Calculations on cristobalite-type BAsO4 [I-4] with DFT-LDA yield an E_f of -1.85 eV atom⁻¹.